Calculated properties

Crystal & Symmetry & Method & Theoretical E$_{g}$^dir [eV] \\
\hline
monoclinic C$_{12}$H$_{32}$N$_{2}$Se$_{9}$ & C2 & optB88-vdW & 1.630 \\